First-principles data

At the r2SCAN level, orthorhombic ordered Ge$_{0.5}$Si$_{4.5}$C (Pmm2, #25) (ε_[100] = +1.6%, uniaxial) shows an a-axis length of 3.661 angstrom, a unit-cell edge length b of 3.597 angstrom, a lattice parameter c of 15.21 angstrom, a mass density of 2.897 g/cm3, a mean NN distance of 2.193 angstrom and a minimum distance from C to its nearest neighbors of 2.012 angstrom.

At the r2SCAN+SOC level, orthorhombic MgZr$_{3}$ (Pmm2, #25) (remark: doubtful: the average over energy may be far from the value at the Fermi level itself, and can even change the other way) shows an electronic density of states near the Fermi level (within about 0.2 eV) of 1.052 states/eV per atom.

According to PBEsol, gamma''-NbNi$_{3}$ (I4/mmm, #139) (ε_[001] = +2%, uniaxial) has a lowest zone-center optical phonon frequency (negative if imaginary) of 171.7 cm⁻¹.

According to PET-OMAD-S (machine-learned potential), hexagonal TiMo$_{2}$SiC$_{2}$ (P6$_{3}$/mmc, #194) has an atomic volume of 11.5 Å³ per atom.

According to r2SCAN, orthorhombic Rb$_{3}$K$_{3}$Hg$_{3}$Te$_{2}$Se (Imm2, #44) (at a pressure of 4 GPa) has an a-axis length of 5.567 angstrom, a unit-cell edge length b of 16.75 angstrom, a lattice parameter c of 7.942 angstrom, a mass density of 5.872 g/cm3, a mean NN distance of 3.338 angstrom and a minimum distance from Rb to its nearest neighbors of 3.273 angstrom.

At the mBEEF level, cubic Mg$_{2}$Sc$_{6}$C (Fm-3m, #225) shows an electronic density of states near the Fermi level (within about 0.2 eV) of 0.988 states/eV per atom.

At the PBEsol level, cubic V$_{2}$MoCr (Fm-3m, #225) (ε_[110] = -0.75%, uniaxial) shows an atomic volume of 13.0 Å³ per atom.

According to r2SCAN, orthorhombic Mg$_{2}$RuGa (Imm2, #44) has a room-temperature resistivity of 23.4 μΩ-cm.